DFT results

Within r2SCAN, YSc<sub>5</sub>AlN<sub>7</sub> in R3m (-1% uniaxial strain along [1-100]) is found to have a wavenumber of the lowest-lying optical phonon at the Brillouin zone centre (negative if imaginary) of 86.88 1/cm.

Within r2SCAN, Sc<sub>2</sub>AlF<sub>9</sub> in P-3m1 (-0.8% biaxial strain in the (0001) plane) is found to have a wavenumber of the lowest-lying optical phonon at the Brillouin zone centre (negative if imaginary) of 44.79 1/cm, a mean electronic dielectric constant ε<sub>∞</sub> of 2.047, a long-wavelength refractive index n<sub>∞</sub> averaged over polarisation directions of 1.431 and an optical birefringence (extraordinary minus ordinary) of 0.008.

LaScTa2O8 in C2 ((100) in-plane biaxial strain of -3%) was studied in r2SCAN, where its wavenumber of the lowest-lying optical phonon at the Brillouin zone centre (negative if imaginary) equals 85.63 1/cm, its mean electronic dielectric constant ε<sub>∞</sub> equals 4.710 and its long-wavelength refractive index n<sub>∞</sub> averaged over polarisation directions equals 2.170.

Within HISS, YCoAl2 in Cmcm is found to have a wavenumber of the lowest-lying optical phonon at the Brillouin zone centre (negative if imaginary) of 117.0 1/cm.

Within PET-MAD-S 1.6 (machine-learned potential), TiIrGe in F-43m is found to have a wavenumber of the lowest-lying optical phonon at the Brillouin zone centre (negative if imaginary) of 151.9 1/cm.

Si2N2O in Cmc21 was studied in r2SCAN, where its wavenumber of the lowest-lying optical phonon at the Brillouin zone centre (negative if imaginary) equals 184.9 1/cm, its κ<sub>l</sub>,avg (300 K) equals 92.29 W m⁻¹ K⁻¹ and its isotropic average of the lattice thermal conductivity tensor at room temperature in the absence of isotopic disorder equals 93.88 W m⁻¹ K⁻¹.

In<sub>3</sub>AlAs<sub>4</sub> in R3m was studied in PET-OMat-S+D3(BJ) (machine-learned potential), where its wavenumber of the lowest-lying optical phonon at the Brillouin zone centre (negative if imaginary) equals 34.40 1/cm.

Al6Si5 in R-3c (-2.4% biaxial strain in the (0001) plane, other dimensions held) was studied in r2SCAN, where its wavenumber of the lowest-lying optical phonon at the Brillouin zone centre (negative if imaginary) equals 63.87 1/cm.